First-principles data

[SevenNet-l3i5 (machine-learned potential)] VCrPt4 (space group Pmmm, No. 47), +3% uniaxial strain along [010]: lowest zone-center optical phonon frequency (negative if imaginary) = 45.10 1/cm
[PET-OMat-S+D3(BJ) (machine-learned potential)] CaGeAs2 (space group I-42d, No. 122) (remark: doubtful: the cell is unstable against strain in DFT): elastic modulus C11 = 117.4 GPa, elastic modulus C12 = 46.73 GPa, elastic modulus C13 = 31.83 GPa, elastic modulus C33 = 32.82 GPa, elastic modulus C44 = 10.98 GPa
[DFT-r2SCAN] In3AlSb3As (space group Cm, No. 8): atomic volume = 31.8 Å³/atom
[MS-B86bl] Pb3CdSnS5 (space group R3m) (remark: doubtful: it includes the strain energy of another functional's geometry): ΔH_f = -0.39 eV atom⁻¹